crystal; space group; case; experiment; functional; remark; result
BiSnAu2In; C2/m, monoclinic; (010)-oriented surface, film thickness 4.4 Å; -; MACE-MPA-0 (machine-learned potential); -; surface energy 0.38 J/m²
sphalerite ZnSe; -; -; band gap = 2.7 eV (zincblende, 298 K); mTASK; -; "theoretical widest gap near the Fermi level 3.041 eV; theoretical gap between filled and empty levels 3.041 eV"
stannite Cu2ZnGeS4; I-42m; Si substituting for Zn, 1 in 4; -; LDA; doubtful; net spin moment of the cell 0.094 μB
BaAu2GeSn; P4/nmm; neutral Ge vacancy, 30-atom cell; -; r²SCAN; -; density of states within about 0.4 eV of the Fermi level 0.400 states/eV per atom